| Crystal | Case | Functional | Remark | Result |
|---|---|---|---|---|
| otherwise H-saturated Si(110) surface | band of the twist of SiH2 bonded to C and Ge (mixed with the rock of CH3 bonded to Si; one mode per cell) at the reacting site after the step SiH3CH3(g) → SiH2CH3* + H* (at two bonded surface atoms (bare Ge and bare Ge)), slab model with a cell area of 1.3 nm² | rev-vdW-DF2 | not checked against measurements; the product may have lower forms | infrared intensity (per cell, field normal to the surface) 0.4 km/mol |
| bare (0001) facet of β-phase Si3N4 | band of the antisymmetric C-H stretch of CH3 bonded to N (the highest in wavenumber of 3 such; one mode per cell) at the reacting site after the step SiMe3(NMe2) → SiMe3* + NMe2*, slab model with a cell area of 1.5 nm² | PBEsol | not checked against measurements; the product may have lower forms; rough, from few k-points | infrared intensity (per cell, summed over both in-plane directions) 11 km/mol |
| uncovered (0001) face of ruthenium | band of the antisymmetric C-H stretch of CH3 bonded to three Ru (2 modes per cell) at the reacting site before the step Me* → CH2* + H* (earlier: Me is adsorbed alone), slab model with a cell area of 1.0 nm² | PBEsol | not checked against measurements | infrared intensity (per cell, field normal to the surface) 0.0 km/mol |
| trimethylsilylated α-cristobalite SiO2(101) (2.4 OSiMe3/nm², 2.4 OH/nm²) | band of the symmetric C-H stretch of CH3 bonded to Si (3 modes per cell) at the reacting site before the step O-H* + HfCl4 → O-HfCl3* + HCl, slab model with a cell area of 1.6 nm² | PBEsol | not checked against measurements; one of several forms of this termination; rough, from few k-points | infrared intensity (per cell, summed over both in-plane directions) 6.8 km/mol |
| bare Ge(100), with buckled dimers (p(2×2)) | band of the skeletal bend at N bonded to two C and Ge (mixed with the Ge-N stretch of N bonded to two C and Ge; skeletal bend at Ge bonded to three Ge and N; one mode per cell) at the reacting site after the step Hf(NMe2)4 → Hf(NMe2)3* + NMe2*, 1.3 nm² cell | PBEsol | not checked against measurements; another conformer than in r2SCAN+rVV10; the product may have lower forms | infrared intensity (per cell, field normal to the surface) 1.1 km/mol |
| amorphous HfO2 with 6.7 OH per nm² | band of the symmetric C-H stretch of CH3 bonded to Si (3 modes per cell) at the reacting site after the step O-H* + SiMe3(NMe2) → O-SiMe3* + HNMe2, 1.2 nm² cell | rev-vdW-DF2 | not checked against measurements; one small patch, and a learned potential made the glass; the product may have lower forms | infrared intensity (per cell, field normal to the surface) 3.3 km/mol |
| Si0.75Ge0.25(001)(2×1) with chemisorbed H on all spectator sites | band of the umbrella of SiH3 bonded to Si (2 modes per cell) at the reacting site after the step Si2H6(g) → SiH3* + SiH3* (at the two atoms of one dimer (bare Si and bare Si)), slab model with a cell area of 2.4 nm² | PBEsol | not checked against measurements; the product may have lower forms | infrared intensity (per cell, field normal to the surface) 170 km/mol |
| hydroxylated α-Al2O3(0001), with 15.3 bridging OH per nm² | band of the antisymmetric Al-O stretch of OH bonded to two Al (one mode per cell) at the reacting site after the step Ru(chd)(CO)3 → Ru(chd)(CO)2* + CO (chd = 1,3-cyclohexadiene), 1.4 nm² cell | rev-vdW-DF2 | not checked against measurements; the product may have lower forms; less sure, as it couples to atoms that were held | infrared intensity (per cell, field normal to the surface) 12 km/mol |
| uncovered (111) face of iridium | band of the bend of SiH bonded to three Ir (the higher in wavenumber of 2 such; one mode per cell) at the reacting site after the step SiH3* → SiH2* + H* (earlier: SiH4 dissociates at its bond to H), slab model with a cell area of 1.0 nm² | r²SCAN+rVV10 | not checked against measurements; one H had left the Si atom beforehand, which the equation doesn't show; the product may have lower forms | infrared intensity (per cell, field normal to the surface) 3.2 km/mol |
| (2×1)-O on Mo(110), 0.5 ML, threefold hollow adsorption | band of the O-H stretch of OH bonded to three Mo (one mode per cell) at the reacting site after the step H2O → OH* + H* (H2O dissociates at a bond to H), slab model with a cell area of 1.1 nm² | r²SCAN+rVV10 | not checked against measurements; the product may have lower forms | infrared intensity (per cell, field normal to the surface) 42 km/mol |
| amorphous InGaZnO4 with 6.9 OH/nm² | band of the symmetric Si-H stretch of SiH2 bonded to two O (one mode per cell) at the reacting site after the step O-SiH3* + H2O → O-SiH2(OH)* + H2 (earlier: SiH3(NiPr2) binds at O-H and loses NiPr2 as HNiPr2), slab model with a cell area of 1.2 nm² | PBEsol | not checked against measurements; one small patch, and a learned potential made the glass; the product may have lower forms | infrared intensity (per cell, field normal to the surface) 8.3 km/mol |
| AlN(10-10), with one NH2 on each top Al and one H on each top N | band of the bend of NH bonded to Al and Si (one mode per cell) at the reacting site after the step N-H* + SiMe3(NMe2) → N-SiMe3* + HNMe2, 0.9 nm² cell | r²SCAN+rVV10 | not checked against measurements; the product may have lower forms | infrared intensity (per cell, field normal to the surface) 46 km/mol |
| uncovered (111) face of aluminum | band of the skeletal bend at CH bonded to two C and Ru (mixed with the antisymmetric Ru-C stretch of CH bonded to two C and Ru; the lower in wavenumber of 2 such; 2 modes per cell) at the reacting site after the step RuCp2 → Ru(C5H5)* + C5H5*, slab model with a cell area of 1.1 nm² | r²SCAN+rVV10 | not checked against measurements; the product may have lower forms | infrared intensity (per cell, field normal to the surface) 0.0 km/mol |
| GaN(10-10), with one NH2 on each top Ga and one H on each top N | band of the antisymmetric N-H stretch of weakly hydrogen-bonded NH2 bonded to Ga (4 modes per cell) at the reacting site before the step N-H* + HfCl4 → N-HfCl3* + HCl, 1.0 nm² cell | r²SCAN+rVV10 | not checked against measurements | infrared intensity (per cell, field normal to the surface) 0.2 km/mol |
| bare MgO(100) surface | band of the symmetric C-H stretch of CH3 bonded to Mg and Si (one mode per cell) at the reacting site after the step SiMe3(NMe2) → SiMe3* + NMe2*, slab model with a cell area of 1.4 nm² | r²SCAN+rVV10 | not checked against measurements; the product may have lower forms | infrared intensity (per cell, field normal to the surface) 0.5 km/mol |